[r2SCAN on HSE06 geometries] C (Fd-3m), H–Mg complex (H_{i}–Mg_{C}), charge 0, spin 1/2, about Cs symmetry, nucleus: C with 4 C at 1.46 to 1.56 Å, 1.46 Å from the atom with the most spin, mean of 2 alike (remark: in a test radical the isotropic part was over 25% off the all-electron value): carbon-13 contact hyperfine coupling = -10.6 MHz, axial component b of the carbon-13 hyperfine tensor (A∥ = a + 2b) = 1.48 MHz